DFT results

Mg2ZrIn (space group P4/mmm) by HSE06 → bulk modulus B 55 GPa
BaScAgSe3 (space group Cmcm) by r²SCAN → E_f -1.66 eV atom⁻¹
TiIr2Al (space group Fm-3m) by rVV10 → DOS within ~0.2 eV of E_F 1.288 states/eV per atom, average v_F 1.976 10⁵ m/s
trigonal indium manganese vanadium chloride InMnVCl6 (space group P312, no. 149) by LDA (remark: doubtful: it relaxed to a cell whose proportions differ from the given one's by over 8%) → magnetic moment 0.78 Bohr magnetons per atom
Au2BrI (space group P-421m), -1% uniaxial strain along [110] by rVV10 (remark: without LO-TO splitting) → highest-frequency Γ mode without LO–TO splitting 213 1/cm
rhombohedral rubidium chromium fluoride RbCrF6 (space group R-3, no. 148), -1.2% biaxial strain in the (0001) plane by HSEsol → highest spin moment of any atom 0.886 μB, strain energy 0.465 meV per atom, ⟨σ_∥⟩ (tension positive) -0.429 GPa
cubic Ag3AsSe4 (space group P-43m, no. 215), -2.4% biaxial strain in the (111) plane by r²SCAN → computed band gap E_g 0.00 eV
monoclinic ordered Hf0.5Ti0.5SeTe (space group Pm, no. 6), +0.5% biaxial strain in the (100) plane by vdW-DF-C09 → DOS within ~0.2 eV of E_F 0.316 states/eV per atom, strain energy 0.335 meV per atom, ⟨σ_∥⟩ (tension positive) 0.496 GPa
monoclinic ordered Mg0.6Zn0.2Cd0.2 (space group Cm, no. 8) by SCAN → DOS within ~0.4 eV of E_F 0.307 states/eV per atom
CuPd2Al4 (space group Cmmm) by PBEsol → lowest optical-branch frequency at the BZ center (negative for an imaginary mode) 104.0 1/cm, electron-phonon coupling parameter 0.324, mean free path l_e of conduction electrons at 300 K 14.08 nm
cubic intermetallic TaPt3 (space group Pm-3m, no. 221) by WC → lowest optical-branch frequency at the BZ center (negative for an imaginary mode) 102.6 1/cm
tetragonal Ba4Ge3O10 (space group I4/mmm, no. 139), -0.75% uniaxial strain along [110] by r²SCAN (remark: without LO-TO splitting) → highest-frequency Γ mode without LO–TO splitting 592 1/cm